First-principles data

* KLiInAs2 (space group C2/m): r2SCAN+rVV10 shifted to the HSE06 gap n (E ∥ b, λ = 589 nm) 2.89, refractive index for 589 nm light polarised at an angle of 44° to the a-axis 3.15, index of refraction at 589 nm for light polarized 22° from the c-axis 4.02
* Sc2Zr3Ni2 (space group C2/m): r²SCAN CIELAB lightness L* 80, a* (CIELAB colour) 0.00, b* value 4, chroma in the CIE L*a*b* colour space 4
* Ba2PdAu3Sn4 (space group P-4m2): r²SCAN density of states at the Fermi level 0.47 per eV per atom
* C17H15NO2S (space group P-1): r2SCAN+rVV10 electron effective mass me* at 8° from a 2.5 m_e, electron effective mass along a direction 10° from [001] 4.4 m_e
* LaTaN2 (space group Pnma): r²SCAN Drude plasma energy ħΩ_p 3.08 eV, RMS Fermi velocity 4.23 ×10⁵ m/s, ρ·λ 23.2 ×10⁻¹⁶ Ω m², smallest intraband plasma frequency 2.53 eV, maximum plasma energy ħω_p 3.55 eV, ρλ product along the best axis 19.3 ×10⁻¹⁶ Ω m²
* Cs2BaNpF8 (space group I-4m2), 237Np Mössbauer spectrum: r²SCAN Np isomer shift relative to NpAl2 -4 mm/s
* C29H35NO6 (space group P1): HSE06 theoretical minimum direct band gap 4.16 eV, theoretical band gap including spin-orbit coupling 4.14 eV
* Hf2MoCu (space group Fm-3m): r²SCAN volume per atom 17 A^3/atom